First-principles data

| formula | system | functional | remark | result |
|---|---|---|---|---|
| amorphous InGaZnO_x (In/Ga/Zn molar ratio 4/1/1) | Ga atom (bonded to 4 O at 1.82 to 1.89 Å), pristine, quenched model 6 | LAK on r2SCAN geometries | such values missed their lab check; a learned potential made the glass | ⁷¹Ga C_Q -11.8 MHz |
| amorphous SiO2 covered with Si-CH3 at 4.1 per 100 Å² | one impact of a neutral 25 eV Xe atom, θ_i = 0°, impact parameters 0.98 Å to H (1.2 Å above the top) and 1.54 Å to H (1.4 Å above the top), T = 0 K, depth zero at the host's topmost atom and positive inward | r2SCAN molecular dynamics | the total energy wasn't well conserved; one trajectory, not a mean; a learned potential made the glass | kinetic energy of the target slab 1.3 fs into the simulation 0.00 eV; kinetic energy of the target slab 11.8 fs into the simulation 0.01 eV; kinetic energy of the target slab 22.3 fs into the simulation 0.11 eV; kinetic energy of the target slab 34.3 fs into the simulation 0.94 eV; kinetic energy of the target slab 46.3 fs into the simulation 2.88 eV; kinetic energy of the target slab 61.3 fs into the simulation 5.00 eV |